Simulation summary

Compound & System & Theory & Remark & ⁶⁷Zn quadrupolar coupling constant C_Q [MHz] & Asymmetry η$_Q$ of the quadrupole coupling tensor \\
\hline
amorphous InGaZnO4 of low density (4.75 g/cm³) & Zn atom (bonded to 4 O; 2.70 Å from the defect) at interstitial H (charge +1; as a hydroxyl; nearest metals Ga at 2.4 Å, Zn at 2.5 Å, Zn at 2.7 Å, Zn at 2.7 Å and Zn at 3.2 Å) & r²SCAN & such values missed their lab check; a learned potential made the glass & 28.4 & 0.46 \\